Simulation summary

rev-vdW-DF2//r2SCAN+rVV10 run on fluorinated anatase TiO₂ (101) surface bearing 5.2 terminal F/nm² and 5.2 bridging F/nm², after 0.9 O/nm² were each substituted by 2 F, periodic surface cell, 1.16 nm² in area (remark: a rebuilt layer, which a real surface needn't reach) finished: vacuum level offset between the modified and unmodified surfaces (modified minus unmodified), referenced to the bulk-like region of the slab = -0.25 eV
rev-vdW-DF2//r2SCAN+rVV10 run on adatom–rest-atom Si(111)(2×2) dosed from the pristine state to 7.8 adsorbed HBr per nm², periodic surface cell, 1.53 nm² in area (remark: a rebuilt layer, which a real surface needn't reach; r2SCAN+rVV10 missed its lab check on level shifts) finished: vacuum level offset between the modified and unmodified surfaces (modified minus unmodified), referenced to the bulk-like region of the slab = 0.56 eV
HSE06//r2SCAN+rVV10 run on hydroxylated tetragonal SrTiO₃(001) surface with SrO termination in reconstructed form, carrying OH that bridge two Sr and lattice OH, after 3.3 OH per nm² were exchanged for Cl, periodic surface cell, 1.21 nm² in area finished: vacuum level offset between the modified and unmodified surfaces (modified minus unmodified), referenced to the bulk-like region of the slab = 2.67 eV
r2SCAN+rVV10 run on clean InP(110) surface after uptake of 12.2 O atoms/nm², periodic surface cell, 1.47 nm² in area (remark: a rebuilt layer, which a real surface needn't reach; this method missed its lab check on level shifts) finished: vacuum level offset between the modified and unmodified surfaces (modified minus unmodified), referenced to the bulk-like region of the slab = 0.36 eV